DFT results

hexagonal Zr4C2SbP in #187
functional: r2SCAN-L
density of states within about 0.2 eV of the Fermi level: 0.515 states/eV per atom

Ta3In in P4/mmm, -1.2% biaxial strain in the (100) plane
functional: PBEsol
density of states within about 0.2 eV of the Fermi level: 0.579 states/eV per atom
mean Fermi velocity: 3.546 10⁵ m/s
energy relative to the unstrained cell: 3.846 meV/atom
mean in-plane stress, positive in tension: -2.570 GPa

trigonal Y2HfP3 in #164
functional: HSE06
density of states within about 0.2 eV of the Fermi level: 0.215 states/eV per atom
shear modulus (Hill average): 77.39 GPa
Young's modulus (Hill average): 188.0 GPa
elastic constant C11: 206.9 GPa
elastic constant C12: 52.16 GPa
elastic constant C13: 69.61 GPa

orthorhombic scandium monogermanide (ScGe) in #62
functional: PBEsol
density of states within about 0.2 eV of the Fermi level: 0.466 states/eV per atom